compound  symmetry  method  result
Cl₂In₂O₅Sr₃  Cmc2₁, orthorhombic  r2SCAN+rVV10  donor level depth EC − ED (hydrogenic model) 40.25 meV; donor Bohr radius 12.5 Å; static dielectric constant for point-charge screening 14.5
Ba₃O₁₂PbSn₄  P4mm, tetragonal  r2SCAN  donor level depth EC − ED (hydrogenic model) 4.4 meV; donor Bohr radius 54.8 Å; static dielectric constant for point-charge screening 30.5
CuGaSTe  Cc, monoclinic  r2SCAN  donor level depth EC − ED (hydrogenic model) 11.4 meV; donor Bohr radius 51.7 Å; static dielectric constant for point-charge screening 12.2
N₃ScW  C2/c, monoclinic  r2SCAN  donor level depth EC − ED (hydrogenic model) 83.7 meV; donor Bohr radius 5.1 Å; static dielectric constant for point-charge screening 16.9
AlNaSe₂  I4/mcm, tetragonal  r2SCAN  donor level depth EC − ED (hydrogenic model) 23.45 meV; donor Bohr radius 24.6 Å; static dielectric constant for point-charge screening 12.5
GeO₅Pb₃  Pmc2₁, orthorhombic  r2SCAN  donor level depth EC − ED (hydrogenic model) 13.4 meV; donor Bohr radius 24.5 Å; static dielectric constant for point-charge screening 22.0
calcium ferrite-type CaAl₂O₄  -  r2SCAN  donor level depth EC − ED (hydrogenic model) 184.05 meV; donor Bohr radius 3.6 Å; static dielectric constant for point-charge screening 11.2
Ba3In2O5Cl2  I4/mmm  r2SCAN+rVV10  donor level depth EC − ED (hydrogenic model) 17.88 meV; donor Bohr radius 19.4 Å; static dielectric constant for point-charge screening 20.8
CdPb₂S₃  P3m1, trigonal  r2SCAN+rVV10  donor level depth EC − ED (hydrogenic model) 0.8 meV; donor Bohr radius 129.4 Å; static dielectric constant for point-charge screening 74.2
Ag₃Te₃Y  R3̄, rhombohedral  r2SCAN+rVV10  donor level depth EC − ED (hydrogenic model) 11.2 meV; donor Bohr radius 37.1 Å; static dielectric constant for point-charge screening 17.1
Ag2HgGeSe2S2  P1  r2SCAN  donor level depth EC − ED (hydrogenic model) 7.6 meV; donor Bohr radius 64.9 Å; static dielectric constant for point-charge screening 14.5
ordered TlGa₀.₅Al₀.₅Te₂  I4̄2m, tetragonal  r2SCAN+rVV10  donor level depth EC − ED (hydrogenic model) 12.5 meV; donor Bohr radius 19.5 Å; shallow-acceptor binding energy (hydrogenic effective-mass model) 15.4 meV; orbit radius of an acceptor-bound hole in the hydrogenic model 14.6 Å; static dielectric constant for point-charge screening 29.1
chalcopyrite copper gallium selenide  -  r2SCAN  donor level depth EC − ED (hydrogenic model) 7.5 meV; donor Bohr radius 80.7 Å; static dielectric constant for point-charge screening 12.0
Mg₅O₉Zn₄  C2/m, monoclinic  r2SCAN  donor level depth EC − ED (hydrogenic model) 24.9 meV; donor Bohr radius 19.3 Å; static dielectric constant for point-charge screening 14.8
rock-salt magnesium selenide  Fm3̄m, cubic  r2SCAN+rVV10  donor level depth EC − ED (hydrogenic model) 19.0 meV; donor Bohr radius 22.8 Å; static dielectric constant for point-charge screening 16.3
wurtzite CdTe  P63mc  r2SCAN+rVV10  donor level depth EC − ED (hydrogenic model) 13.0 meV; donor Bohr radius 54.7 Å; static dielectric constant for point-charge screening 10.1